NbTa3O10 (No. 6) / PBE / lattice parameter along the a axis: 6.859 angstrom / unit-cell edge length b: 3.885 angstrom / cell parameter along the c axis: 7.738 angstrom
TiZrSiGe (No. 6) / PBEsol / lattice parameter along the a axis: 5.199 angstrom / unit-cell edge length b: 3.724 angstrom / cell parameter along the c axis: 13.61 angstrom / β (conventional cell): 90.14 degrees
Al2Mo3Ta3C4 (No. 156) / PBEsol / lattice parameter along the a axis: 3.054 angstrom / cell parameter along the c axis: 18.79 angstrom
TiZrSi2O8 (No. 6), N at the O position (site 5 of 6), x_N = 12.5% / PBEsol / lattice parameter along the a axis: 5.357 angstrom / unit-cell edge length b: 5.793 angstrom / cell parameter along the c axis: 7.670 angstrom / average bond length at the dopant site (2 nearest neighbors): 1.706 angstrom / ΔV_atom/V_atom: 5.286 %